Simulation summary

PBE run on Si3CGe2 [Imm2], (100) surface, 3.6 Å film finished: surface energy per unit area = 0.76 J m-2
r2SCAN run on orthorhombic Ge1 O4 Ti1 (010) [Cmmm], 12.9 Å thick film finished: surface energy per unit area = 1.04 J m-2
MACE-MPA-0 (machine-learned potential) run on hexagonal Mo1 Ni1 P2 (11-20) [P6_3/mmc], 5.0 Å thick film finished: surface energy per unit area = 1.68 J m-2
PW91 run on trigonal Al2 Si2 Sr1 (10-11) [P-3m1], 6.5 Å thick film (remark: doubtful: it includes the strain energy of another functional's geometry) finished: surface energy per unit area = 0.65 J m-2
PBEsol run on K2NiF4-type K2MnF4 (001), 6.6 Å thick film finished: surface energy per unit area = 0.23 J m-2
optB88-vdW run on C54 TiGe2 (001) [Fddd], 11.0 Å thick film (remark: doubtful: it includes the strain energy of another functional's geometry) finished: surface energy per unit area = 1.54 J m-2
PBE run on CuAu-type NiPt (110), 3.8 Å thick film finished: surface energy per unit area = 2.03 J m-2
PBE run on orthorhombic B2 Co1 Fe1 (010) [Pmc2_1], 11.8 Å thick film finished: surface energy per unit area = 2.97 J m-2
revPBE+D3(BJ) run on rhombohedral Cd1 Se2 Zn1 (11-20) [R3m], 6.3 Å thick film (remark: doubtful: it includes the strain energy of another functional's geometry) finished: surface energy per unit area = 0.56 J m-2
vdW-DF-C09 run on HfMoN2 [P-6m2], (11-20) surface, 7.4 Å film (remark: doubtful: it includes the strain energy of another functional's geometry) finished: surface energy per unit area = 2.12 J m-2
PBEsol run on orthorhombic Pb3 S2 Se1 (001) [Immm], 6.3 Å thick film finished: surface energy per unit area = 0.67 J m-2
PET-OMat-S (machine-learned potential) run on rhombohedral Ca1 Ge1 Si1 (11-20) [R3m], 3.9 Å thick film finished: surface energy per unit area = 0.77 J m-2
PBEsol run on Mn2ZnS3 [Immm], (001) surface, 16.0 Å film (remark: not the ground state) finished: surface energy per unit area = 0.76 J m-2
PBE run on perovskite CdSnO3 (001), 5.5 Å thick film (remark: doubtful: it includes the strain energy of another functional's geometry) finished: surface energy per unit area = 0.91 J m-2
MEAM (force field) run on Ag (001), 18.2 Å thick film finished: surface energy per unit area = 0.97 J m-2; vs experimental value: Ag (Fm-3m): mean surface energy = 1.1 J/m² (at the melting point)
PBE run on rhombohedral Br1 K1 O3 (11-20) [R3m], 12.1 Å thick film finished: surface energy per unit area = 0.11 J m-2
PBEsol run on ferroelectric NaNO2 (010), 10.8 Å thick film finished: surface energy per unit area = 0.35 J m-2
MEAM (force field) run on tetragonal Co3 Ni1 (110) [P4/mmm], 5.2 Å thick film finished: surface energy per unit area = 2.04 J m-2
PW91 run on ZrTi4N5 [I4/m], (001) surface, 8.6 Å film (remark: doubtful: it includes the strain energy of another functional's geometry) finished: surface energy per unit area = 1.32 J m-2
r2SCAN run on rhombohedral Ir1 Pd1 (11-20) [R-3m], 6.8 Å thick film (remark: doubtful: it includes the strain energy of another functional's geometry) finished: surface energy per unit area = 2.33 J m-2
LDA run on CaC2-type LaC2 (110), 14.0 Å thick film (remark: doubtful: it includes the strain energy of another functional's geometry) finished: surface energy per unit area = 0.75 J m-2
PBE run on monoclinic Hg2 S1 Se2 Zn1 (010) [Cm], 8.5 Å thick film finished: surface energy per unit area = 0.17 J m-2
PBE+D3(BJ) run on monoclinic Al4 As1 P3 (010) [Cm], 3.9 Å thick film (remark: doubtful: it includes the strain energy of another functional's geometry) finished: surface energy per unit area = 0.91 J m-2
PBE run on IrPtGe2 [Pmc21], (010) surface, 6.3 Å film finished: surface energy per unit area = 1.64 J m-2